Calculated properties

At the DFT-LDA level, InCrBr3 [P21/c] shows an average volume per atom of 25.8 Å³/atom.
At the DFT (PBE) level, luzonite-type InGa3P4 [P-43m] shows an average volume per atom of 22.5 Å³/atom.